Computed values

CuTlS (P4/nmm), Zn<sub>Cu</sub> center, site fraction 1/8; r2SCAN+rVV10; calculated E<sub>LUMO</sub> − E<sub>HOMO</sub>: 0.000 eV
Ni<sub>4</sub>Hf<sub>3</sub>As<sub>4</sub> (Fmm2), Ni<sub>As</sub><sup>0</sup> center (site 2 of 2), simulation box of 33 atoms; r2SCAN; calculated E<sub>LUMO</sub> − E<sub>HOMO</sub>: 0.000 eV
Al<sub>2</sub>CuAsSe<sub>2</sub> (I-4m2), Sb<sub>Se</sub> center, site fraction 1/10; DD-r2SCANH; calculated E<sub>LUMO</sub> − E<sub>HOMO</sub>: 0.912 eV; total spin magnetic moment of the cell: 1 μ_B; highest spin moment of any atom: 0.202 μ_B
Li<sub>5</sub>NBr<sub>2</sub> (Immm), N<sub>Br</sub><sup>0</sup> center, simulation box of 40 atoms; HSE06; calculated E<sub>LUMO</sub> − E<sub>HOMO</sub>: 1.409 eV; total spin magnetic moment of the cell: 2 μ_B; highest spin moment of any atom: 0.731 μ_B
AlGaAs<sub>2</sub> (P3m1), Pb<sub>Ga</sub> center (site 1 of 3), site fraction 1/12; HSE06; calculated E<sub>LUMO</sub> − E<sub>HOMO</sub>: 0.000 eV
BN (F-43m), Fe substituting for B, 1 in 27; HSE06; calculated E<sub>LUMO</sub> − E<sub>HOMO</sub>: 2.911 eV; total spin magnetic moment of the cell: 5 μ_B; highest spin moment of any atom: 3.574 μ_B
TiP<sub>2</sub>O<sub>6</sub>F<sub>2</sub> (P-3), Ge<sub>P</sub> center, site fraction 1/6; r2SCANh; calculated E<sub>LUMO</sub> − E<sub>HOMO</sub>: 0.000 eV
V<sub>3</sub>BaO<sub>8</sub> (P2<sub>1</sub>/m), Ga<sub>V</sub> center (site 3 of 3), site fraction 1/12; HSE06; calculated E<sub>LUMO</sub> − E<sub>HOMO</sub>: 1.644 eV; total spin magnetic moment of the cell: 2 μ_B; highest spin moment of any atom: 0.759 μ_B
Sn<sub>2</sub>ZrSe<sub>6</sub> (P-3m1); LDA; calculated E<sub>LUMO</sub> − E<sub>HOMO</sub>: 0.129 eV
AlIn<sub>7</sub>P<sub>4</sub>As<sub>4</sub> (Pm); LDA; calculated E<sub>LUMO</sub> − E<sub>HOMO</sub>: 0.031 eV
hexagonal tungsten silicide, Mo<sub>Si</sub> center, site fraction 1/18; HSE06; calculated E<sub>LUMO</sub> − E<sub>HOMO</sub>: 0.000 eV
Ga<sub>7</sub>InPSb<sub>7</sub> (Cm), V<sub>Sb</sub><sup>0</sup> center (site 3 of 7), simulation box of 32 atoms; r2SCAN; calculated E<sub>LUMO</sub> − E<sub>HOMO</sub>: 0.000 eV
Mg3CdO4 (Cmmm), N substituting for O (next to 1 Cd and 5 Mg), 1 in 16; LDA; calculated E<sub>LUMO</sub> − E<sub>HOMO</sub>: 0.000 eV
MoWS<sub>2</sub>Te<sub>2</sub> (P-3m1), Br<sub>Te</sub> center (site 2 of 2), Br doping level: 25%; r2SCAN; calculated E<sub>LUMO</sub> − E<sub>HOMO</sub>: 0.000 eV
monoclinic CuBa<sub>2</sub>Si<sub>2</sub>O<sub>7</sub>; HSE06; calculated E<sub>LUMO</sub> − E<sub>HOMO</sub>: 3.657 eV; highest spin moment of any atom: 0.771 μ_B
Bi<sub>2</sub>SrO<sub>4</sub> (C2/m), Na<sub>Bi</sub> center (site 2 of 2), site fraction 1/8; r2SCAN+rVV10 (remark: doubtful); calculated E<sub>LUMO</sub> − E<sub>HOMO</sub>: 0.162 eV
Zn<sub>6</sub>MgO<sub>7</sub> (R3m), Al<sub>Zn</sub> center (site 2 of 6), Al doping level: 16.7%; r2SCAN; calculated E<sub>LUMO</sub> − E<sub>HOMO</sub>: 0.000 eV
ZnSr<sub>2</sub>Sb<sub>2</sub> (Ibam), Ge<sub>Sb</sub> center, site fraction 1/12; optB88-vdW; calculated E<sub>LUMO</sub> − E<sub>HOMO</sub>: 0.000 eV
silver aluminum disulfide (AgAlS<sub>2</sub>) (P3m1), Bi<sub>S</sub> center (4-fold site), Bi doping level: 25%; HSE06; calculated E<sub>LUMO</sub> − E<sub>HOMO</sub>: 0.000 eV
Pt<sub>2</sub>SnTiS<sub>8</sub> (P2/m), S<sub>Pt</sub><sup>0</sup> center (site 2 of 2), simulation box of 24 atoms; revTPSS; calculated E<sub>LUMO</sub> − E<sub>HOMO</sub>: 0.000 eV
BiSnRb (P6<sub>3</sub>mc); HSE06; calculated E<sub>LUMO</sub> − E<sub>HOMO</sub>: 0.193 eV
PbNiNa<sub>2</sub>O<sub>4</sub> (P2/m), F<sub>O</sub> center (next to 3 Na, 2 Ni and 1 Pb), F doping level: 25%; HSEsol; calculated E<sub>LUMO</sub> − E<sub>HOMO</sub>: 0.527 eV; total spin magnetic moment of the cell: 1 μ_B; highest spin moment of any atom: 0.343 μ_B
stannite SnHgCu<sub>2</sub>Se<sub>4</sub>; LDA; calculated E<sub>LUMO</sub> − E<sub>HOMO</sub>: 0.000 eV
Al<sub>3</sub>In<sub>3</sub>PAs<sub>5</sub> (Pm), Si<sub>As</sub> center (site 3 of 5), site fraction 1/10; r2SCANh; calculated E<sub>LUMO</sub> − E<sub>HOMO</sub>: 0.000 eV
Nb<sub>4</sub>Li<sub>12</sub>PO<sub>13</sub> (P1); HSE06; calculated E<sub>LUMO</sub> − E<sub>HOMO</sub>: 0.000 eV; highest spin moment of any atom: 0.135 μ_B
Ga3Al5P7As (R3m), Zn substituting for Ga (site 1 of 3), 1 in 9; HSE06; calculated E<sub>LUMO</sub> − E<sub>HOMO</sub>: 0.000 eV
AgInTe2 (I-42d), Sb substituting for Te, 1 in 16; HSE06; calculated E<sub>LUMO</sub> − E<sub>HOMO</sub>: 0.341 eV; total spin magnetic moment of the cell: 1 μ_B; highest spin moment of any atom: 0.328 μ_B
GaCdSbS (R3m), Pb<sub>Ga</sub> center, site fraction 1/7; AM05; calculated E<sub>LUMO</sub> − E<sub>HOMO</sub>: 0.000 eV
WCo<sub>2</sub>Si<sub>3</sub> (P-4m2), Mo<sub>W</sub> center, site fraction 1/4; r2SCAN; calculated E<sub>LUMO</sub> − E<sub>HOMO</sub>: 0.164 eV
Al<sub>2</sub>InBP<sub>4</sub> (Cm), V<sub>P</sub><sup>0</sup> center (site 3 of 4), simulation box of 32 atoms; PBEsol; calculated E<sub>LUMO</sub> − E<sub>HOMO</sub>: 0.000 eV
SnGeSSe (Pm), neutral Sn vacancy (site 3 of 4), 32-atom cell; rev-vdW-DF2; calculated E<sub>LUMO</sub> − E<sub>HOMO</sub>: 0.000 eV
In<sub>8</sub>PAs<sub>3</sub>Sb<sub>4</sub> (Pm), As<sub>In</sub><sup>0</sup> center (site 8 of 8), simulation box of 32 atoms; r2SCAN+D3(BJ)-ATM; calculated E<sub>LUMO</sub> − E<sub>HOMO</sub>: 0.000 eV